First-principles data

With r2SCAN+rVV10, we obtain for the reaction Hthd → C11H19O2* + H* (by C-H scission; Hthd = 2,2,6,6-tetramethyl-3,5-heptanedione (enol)) on bare Ru(0001) slab (simulation cell cross-section 1.57 nm²) an atoms-in-molecules (AIM) charge of the reacting Ru atom at the transition state of 0.11 e, an atoms-in-molecules (AIM) charge of the reacting C atom at the transition state of -0.18 e and an atoms-in-molecules (AIM) charge of the reacting H atom at the transition state of -0.06 e.